compound; case; theory; remark; result
the gas-phase reaction AlH2(CH3CH(CH3)O) → AlH2(CH3) + CH3CHO; -; rev-vdW-DF2//PBE0-D3(BJ); "the same calculation in ωB97M-V missed its lab check on main-group barriers; the saddle lies below the separated products"; single-step activation enthalpy at 298 K 140.5 kJ/mol
the gas-phase ligand exchange SiCl4 + Zn(C2H5)2 → SiCl3CH2CH3 + Zn(C2H5)Cl; -; r2SCAN-D4//ωB97X-D3(BJ); not checked against measurements; ΔH‡(298 K) relative to separated reactants on the singlet surface 84.3 kJ/mol
gas-phase reaction AuMe3(PMe3) + HF → AuMe2F(PMe3) + CH4; -; CCSD(T)//PBE0-D3(BJ); "not checked against measurements; the barrier from the reactants' complex may be much higher"; enthalpy of activation, ΔH‡, at T = 298 K for a single step, with separated reactants as the zero of enthalpy 72.4 kJ/mol
gas-phase reaction AlH(CH₃)₂ + CH₃OH → AlH(CH₃O)(CH₃) + CH₄; -; CCSD(T)//ωB97X-D3(BJ); the same calculation in ωB97M-V missed its lab check on activation energies; ΔH‡(298 K) relative to separated reactants on the singlet surface -19.5 kJ/mol
the gas-phase reaction Si(CH3)3(NHSi(CH3)3) + Si(CH3)(OSiH3)3 → Si(CH3)4 + Si(CH3)3(NHSi(OSiH3)3); "second reactant: a molecular model of a methyl; surface modeled: a low-k organosilicate"; r2SCAN-D4//ωB97X-D3(BJ); not checked against measurements; ΔH‡(298 K) relative to separated reactants on the singlet surface 232.8 kJ/mol
formation of PtCl(CO)₂ and SiH₃Cl from PtCl₂(CO)₂ and SiH₃ via gas-phase abstraction; -; CCSD(T)//ωB97X-D3(BJ); "the same calculation in ωB97M-V missed its lab check on activation energies; strong spin-orbit coupling is left out; its basis overbinds saddles with such heavy atoms, so the barrier is probably too low"; enthalpic barrier at 298 K from infinitely separated reactants along the doublet reaction path -49.3 kJ/mol
gas-phase reaction WO2Cl2 + HF → WO2FCl + HCl; -; PBE0-D3(BJ); "not checked against measurements; the barrier from the reactants' complex may be much higher"; "enthalpy of activation, ΔH‡, at T = 298 K for a single step, with separated reactants as the zero of enthalpy 39.4 kJ/mol; entropy of activation at 298 K and 1 bar (elementary step, from separated reactants) -142 J/(mol K)"
the gas-phase reaction Al(CH3)3 + Si(OH)(NH2)3 → Al(OSi(NH2)3)(CH3)2 + CH4; "second reactant: a molecular model of a silanol on nitride; surface modeled: silicon nitride"; r2SCAN-D4//ωB97X-D3(BJ); not checked against measurements; ΔH‡(298 K) relative to separated reactants on the singlet surface -49.6 kJ/mol
gas-phase reaction Se(NMe2)2 + NH3 → Se(NH2)(NMe2) + HNMe2; -; ωB97M(2)//ωB97M-V; "not checked against measurements; the barrier from the reactants' complex may be much higher"; enthalpy of activation, ΔH‡, at T = 298 K for a single step, with separated reactants as the zero of enthalpy 138.4 kJ/mol
gas-phase reaction SeI2 + H2O → SeI(OH) + HI; -; ωB97M(2)//PBE0-D3(BJ); "not checked against measurements; the barrier from the reactants' complex may be much higher"; enthalpy of activation, ΔH‡, at T = 298 K for a single step, with separated reactants as the zero of enthalpy 127.0 kJ/mol
gas-phase reaction AlF₃ + HCl → AlClF₂ + HF; -; ωB97M-V//ωB97X-D3(BJ); "this method missed its lab check on activation energies; the saddle lies below the separated products"; ΔH‡(298 K) relative to separated reactants on the singlet surface -24.4 kJ/mol
gas-phase reaction SeH(NCO) → Se + HNCO; -; r2SCAN-D4//PBE0-D3(BJ); "not checked against measurements; the products need a change of spin"; single-step enthalpy barrier at 298 K 166.9 kJ/mol
the gas-phase reaction CH3CH2SH + cyclo[OSiH2OSiH2OSiH2] → CH3CH2SSiH2OSiH2OSiH2OH; "second reactant: a molecular model of a siloxane ring of three Si; surface modeled: silica"; PBE0-D3(BJ)//ωB97X-D3(BJ); not checked against measurements; ΔH‡(298 K) relative to separated reactants on the singlet surface 112.3 kJ/mol
gas-phase reaction PH2(OSiMe3) → PH + SiMe3(OH); -; r2SCAN-D4//PBE0-D3(BJ); "not checked against measurements; the products need a change of spin"; single-step enthalpy barrier at 298 K 259.7 kJ/mol
abstraction reaction Ga(CH₃)₃ + H → Ga(CH₂)(CH₃)₂ + H₂ in the gas phase; -; PBE0-D3(BJ)//ωB97X-D3(BJ); the same calculation in ωB97M-V missed its lab check on activation energies; enthalpic barrier at 298 K from infinitely separated reactants along the doublet reaction path 18.8 kJ/mol
the gas-phase reaction SnH3(OtBu) → SnH3(OH) + Me2C=CH2; -; ωB97M(2)//PBE0-D3(BJ); not checked against measurements; single-step enthalpy barrier at 298 K 244.0 kJ/mol
gas-phase reaction Mo(MeCp)(CO)(NO) + Si(OH)(NH2)3 → MoH(OSi(NH2)3)(MeCp)(CO)(NO); "second reactant: a molecular model of a silanol on nitride; surface modeled: silicon nitride"; PW6B95-D3(BJ)//ωB97X-D3(BJ); not checked against measurements; ΔH‡(298 K) relative to separated reactants on the singlet surface -20.7 kJ/mol
gas-phase reaction Ir(acac)(CO)2 + H2 → IrH(CO)2 + Hacac; acac: acetylacetonato; r2SCAN-D4//PBE0-D3(BJ); "not checked against measurements; the saddle lies below the separated products; oxidative addition wasn't searched"; enthalpy of activation, ΔH‡, at T = 298 K for a single step, with separated reactants as the zero of enthalpy 128.0 kJ/mol
gas-phase oxidative addition Ru(PhEt) + H2O → RuH(PhEt)(OH); PhEt: ethylbenzene; PW6B95-D3(BJ)//ωB97X-D3(BJ) (ωB97X-V for some structures); the same calculation in ωB97M-V missed its lab check on activation energies; enthalpy of activation at 298 K (triplet pathway, from separated reactants) 38.6 kJ/mol
the gas-phase reaction Ir(acac)(cod) → Ir(CH3)(cod) + CH3C(O)CHCO; acac: acetylacetonate, cod: 1,5-cyclooctadiene; ωB97M-V//PBE0-D3(BJ); "this method missed its lab check on main-group barriers; the saddle lies below the separated products; a bond opens before this saddle, over an unknown barrier"; single-step activation enthalpy at 298 K 180.7 kJ/mol
the gas-phase reaction LaCp3 + HF → LaCp2F + CpH; -; ωB97M(2)//PBE0-D3(BJ); "not checked against measurements; the saddle lies below the separated products; the reactants first form a complex; the barrier from the reactants' complex may be much higher"; enthalpy of activation, ΔH‡, at T = 298 K for a single step, with separated reactants as the zero of enthalpy -13.1 kJ/mol
the gas-phase oxidative addition Co(CO)3 + CH3CH2I → Co(C2H5)I(CO)3; -; PBE0-D3(BJ)//ωB97X-D3(BJ); "the same calculation in ωB97M-V missed its lab check on activation energies; backside and radical paths weren't searched"; enthalpic barrier at 298 K from infinitely separated reactants along the doublet reaction path 51.0 kJ/mol
homogeneous gas-phase silylation step SiH₃N(CH₃)₂ + SiH₂Cl₂ → CH₃N(CH₃)SiH₂SiHCl₂ + H₂; -; r2SCAN-D4//ωB97X-D3(BJ); not checked against measurements; ΔH‡(298 K) relative to separated reactants on the singlet surface 189.7 kJ/mol
gas-phase reaction InH2(NiPr2) → InH + HNiPr2; -; CCSD(T)//PBE0-D3(BJ); not checked against measurements; single-step enthalpy barrier at 298 K 192.1 kJ/mol
gas-phase reaction SiH2(NMe2)2 → SiH(NMe2) + HNMe2; -; ωB97M-V//PBE0-D3(BJ); not checked against measurements; "single-step enthalpy barrier at 298 K 283.4 kJ/mol; activation Gibbs energy ΔG‡ at 298 K and 1 bar for a single step 282 kJ/mol; activation Gibbs energy ΔG‡ at 500 K and 1 bar for a single step 281 kJ/mol; activation Gibbs energy ΔG‡ at 700 K and 1 bar for a single step 281 kJ/mol"
gas-phase reaction Hf(NMe2)3(OEt) → Hf(NMe2)3(OH) + C2H4; -; ωB97M-V//PBE0-D3(BJ); not checked against measurements; "single-step enthalpy barrier at 298 K 276.9 kJ/mol; activation Gibbs energy ΔG‡ at 298 K and 1 bar for a single step 279 kJ/mol; activation Gibbs energy ΔG‡ at 500 K and 1 bar for a single step 280 kJ/mol; activation Gibbs energy ΔG‡ at 700 K and 1 bar for a single step 280 kJ/mol"
the gas-phase reaction WO2HF → WO2 + HF; -; r2SCAN-D4//PBE0-D3(BJ); "not checked against measurements; the saddle lies below the separated products; the program warned about an electronic state"; single-step enthalpy barrier at 298 K 328.3 kJ/mol
the gas-phase oxidative addition Pt(CH3)2(cod) + HCl → PtH(CH3)2(cod)Cl; cod: 1,5-cyclooctadiene; PBE0-D3(BJ)//ωB97X-D3(BJ); the same calculation in ωB97M-V missed its lab check on activation energies; ΔH‡(298 K) relative to separated reactants on the singlet surface 92.9 kJ/mol
gas-phase reaction (CH3)3CNH2 → CH3C(CH2)CH3 + NH3; -; r2SCAN-D4//PBE0-D3(BJ); the same calculation in ωB97M-V missed its lab check on main-group barriers; single-step activation enthalpy at 298 K 276.9 kJ/mol
gas-phase reaction cyclo[CH2CHCHCH2CHCHCHCH] → cyclo[CHCHCHCHCHCHCHCH] + H2; -; CCSD(T)//PBE0-D3(BJ); the same calculation in ωB97M-V missed its lab check on main-group barriers; single-step activation enthalpy at 298 K 295.5 kJ/mol
the gas-phase reaction ZnHCl → Zn + HCl; -; PBE0-D3(BJ); not checked against measurements; "single-step enthalpy barrier at 298 K 272.4 kJ/mol; single-step entropy of activation, ΔS‡, at 298 K and 1 bar 20 J/(mol K)"
gas-phase silylation Ni(tmeda)Cl2 + Si2H6 → Ni(tmeda)(SiH3)Cl + SiH3Cl; tmeda: tetramethylethylenediamine; PBE0-D3(BJ)//ωB97X-D3(BJ); not checked against measurements; enthalpy of activation at 298 K (triplet pathway, from separated reactants) 102.1 kJ/mol